Q: What does LAK ΔSCF on r2SCAN geometries give for a metal with a share of the trapped electrons at an O vacancy (charge 0) in amorphous InGaZnO4 of low density (5.53 g/cm³) (remark: not checked against measurements; a learned potential made the glass; some sites may ionize in a larger cell)?
A: The site-averaged Zn 2p CLS (11 Zn sites, site BE minus mean Zn BE in the defect-free film) is 0.10 eV, the Zn 2p CLS (min. of 11 Zn sites, site BE minus average Zn BE in the defect-free film) is -0.39 eV, the E_b(Zn 2p, highest of 11 Zn sites) − E_b(Zn 2p, defect-free film mean) is 0.53 eV, the 1σ scatter in ΔE_B(Zn 2p) over 11 sites where the atom is Zn is 0.29 eV, the ΔE_B(Zn 2p) relative to the Zn average in the defect-free film (mean of the 5 sites coordinated to 2 O) is 0.33 eV and the ΔE_B(Zn 2p) relative to the Zn average in the defect-free film (mean of the 6 sites coordinated to 3 O) is -0.10 eV.

Q: What does LAK ΔSCF on r2SCAN geometries give for a Zn atom (neighbours O at 1.95, 1.96, 2.04 and 2.17 Å; nearest metal Zn at 2.84 Å; 1.99 Å from the defect) at an O vacancy (charge +2; the missing O was bonded to 1 In, 1 Ga and 1 Zn; nearest metals Zn at 2.0 Å, Ga at 2.5 Å, In at 2.5 Å, Zn at 3.2 Å and Ga at 3.6 Å) in amorphous multicomponent oxide with In, Ga and Zn cations in a mole ratio of 4:2:3 (remark: not checked against measurements; a learned potential made the glass; without the cell's charged background, about 0.2 eV higher per unit of positive charge)?
A: The Zn 2p core-level binding energy shift relative to the Zn average in the defect-free film is 1.15 eV.

Task: estimate the r2SCAN ΔSCF result for a Zn atom (neighbours O at 1.94, 1.96 and 2.09 Å; H at 1.75 Å; nearest metal In at 3.02 Å; 1.75 Å from the defect) at an O vacancy holding one H (charge +1; as H on metal; the missing O was bonded to 1 In and 2 Zn; nearest metals Zn at 1.8 Å, In at 2.0 Å, Zn at 3.0 Å, Zn at 3.1 Å and Ga at 3.1 Å) in amorphous multicomponent oxide with In, Ga and Zn cations in a mole ratio of 1:1:4 (remark: not checked against measurements; a learned potential made the glass; without the cell's charged background, about 0.2 eV higher per unit of positive charge).
Answer: Zn 2p core-level binding energy shift relative to the Zn average in the defect-free film 0.34 eV

Task: estimate the r2SCAN ΔSCF result for a Zn atom (neighbours O at 1.87, 2.02 and 2.31 Å; H at 1.60 Å; nearest metal Zn at 2.88 Å; 1.6 Å from the defect) at an O vacancy holding one H (charge +1; as H on metal; the missing O was bonded to 3 In and 1 Zn; nearest metals Zn at 1.8 Å, In at 2.2 Å, In at 2.3 Å, In at 2.5 Å and In at 3.6 Å) in amorphous multicomponent oxide with In, Ga and Zn cations in a mole ratio of 5:1:3 (remark: not checked against measurements; a learned potential made the glass; without the cell's charged background, about 0.2 eV higher per unit of positive charge).
Answer: Zn 2p core-level binding energy shift relative to the Zn average in the defect-free film 0.83 eV

Task: estimate the HSE06 ΔSCF on r2SCAN geometries result for zinc on the aluminum site next to hydrogen at an interstitial site in w-aluminium nitride (charge 0, atom: Zn with 1 H at 1.78 Å and 4 N at 1.94 to 2.43 Å, part of the defect) (remark: such values missed their lab check, which had only other elements).
Answer: Zn 2p core-level shift with respect to Zn_Al in the -1 charge state 1.36 eV

Q: What does LAK ΔSCF on r2SCAN geometries give for a Zn atom (neighbours O at 1.95, 2.02, 2.13 and 2.32 Å; H at 1.62 Å; nearest metal Ga at 2.76 Å; 1.62 Å from the defect) at an O vacancy holding one H (charge -1; as H on metal; the missing O was bonded to 2 Ga and 1 Zn; nearest metals Ga at 1.8 Å, Zn at 2.0 Å, Ga at 2.4 Å, Zn at 2.5 Å and Zn at 3.1 Å) in amorphous In-Ga-Zn oxide (In:Ga:Zn = 1:3:6) (remark: not checked against measurements; a learned potential made the glass; it may ionize in a larger cell; metals trap two of the electrons, and in HSE06 such forms are almost never as stable as charge +1; without the cell's charged background, about 0.2 eV higher per unit of positive charge)?
A: The Zn 2p core-level binding energy shift relative to the Zn average in the defect-free film is -0.03 eV.

Q: What does r2SCAN ΔSCF give for a Zn atom (with a share of the trapped electrons; neighbours O at 1.95, 1.97 and 2.10 Å; nearest metal Zn at 2.37 Å; 2.16 Å from the defect) at interstitial H (charge -1; as a hydroxyl; nearest metals Zn at 2.0 Å, Zn at 2.2 Å, Zn at 2.6 Å, In at 2.6 Å and Zn at 2.7 Å) in amorphous In-Zn oxide (In:Zn = 1:3) (remark: not checked against measurements; a learned potential made the glass; it may ionize in a larger cell; metals trap two of the electrons, and in HSE06 such forms are almost never as stable as charge +1; without the cell's charged background, about 0.2 eV higher per unit of positive charge)?
A: The Zn 2p core-level binding energy shift relative to the Zn average in the defect-free film is -0.61 eV.

Task: estimate the LAK ΔSCF on r2SCAN geometries result for a Zn atom (with a share of the trapped electrons; neighbours O at 1.97, 1.97 and 2.00 Å; nearest metal In at 2.56 Å; 2.48 Å from the defect) at an O vacancy holding one H (charge -1; as H on metal; the missing O was bonded to 2 In and 2 Zn; nearest metals Zn at 1.9 Å, In at 2.1 Å, In at 2.1 Å, Zn at 2.5 Å and In at 3.2 Å) in amorphous multicomponent oxide with In, Ga and Zn cations in a mole ratio of 5:1:6 (remark: not checked against measurements; a learned potential made the glass; it may ionize in a larger cell; metals trap two of the electrons, and in HSE06 such forms are almost never as stable as charge +1; without the cell's charged background, about 0.2 eV higher per unit of positive charge).
Answer: Zn 2p core-level binding energy shift relative to the Zn average in the defect-free film -0.08 eV

Task: estimate the r2SCAN ΔSCF on HSE06 geometries result for a Zn atom (bonded to 3 O at 1.90 to 1.95 Å; 3.5 Å into the amorphous InGaZnO4 from the interface) in a stack of a-SiO2-coated a-InGaZnO4 (remark: atoms' shifts narrowly missed their lab check; one small model of the interface).
Answer: ΔE_B(Zn 2p) referenced to the average line position inside the a-InGaZnO4 layer 0.22 eV

Q: What does HSE06 ΔSCF on r2SCAN geometries give for a Zn atom (neighbours O at 1.90, 1.97 and 2.01 Å; H at 1.65 Å; nearest metal Ga at 2.89 Å; 1.65 Å from the defect) at interstitial H (charge -1; as H on metal; nearest metals Zn at 1.7 Å, Ga at 1.7 Å, Zn at 2.3 Å, Zn at 2.7 Å and Ga at 3.1 Å) in amorphous multicomponent oxide with In, Ga and Zn cations in a mole ratio of 4:1:1 (remark: not checked against measurements; a learned potential made the glass; usually not the lowest form at this charge; without the cell's charged background, about 0.2 eV higher per unit of positive charge)?
A: The Zn 2p core-level binding energy shift relative to the Zn average in the defect-free film is 0.08 eV.

Q: What does PBEsol ΔSCF on r2SCAN geometries give for fluorine on the oxygen site next to zinc on the tin site in rutile tin(IV) oxide [P4_2/mnm] (charge -1, atom: Zn with 5 O at 1.99 to 2.11 Å and 1 F at 2.37 Å, part of the defect) (remark: such values missed their lab check, which had only other elements)?
A: The Zn 2p core-level shift with respect to Zn_Sn in the -2 charge state is 0.67 eV.

Q: What does HSE06 ΔSCF on r2SCAN geometries give for a Zn atom (neighbours O at 1.88, 2.01 and 2.14 Å; H at 1.61 Å; nearest metal In at 3.27 Å; 1.61 Å from the defect) at interstitial H (charge -1; as H on metal; nearest metals Zn at 1.6 Å, In at 2.1 Å, Ga at 2.7 Å, In at 2.8 Å and In at 3.3 Å) in amorphous In-Ga-Zn oxide (In:Ga:Zn = 2:2:1) (remark: not checked against measurements; a learned potential made the glass; usually not the lowest form at this charge; includes a lasting rearrangement of the glass; without the cell's charged background, about 0.2 eV higher per unit of positive charge)?
A: The Zn 2p core-level binding energy shift relative to the Zn average in the defect-free film is -0.17 eV.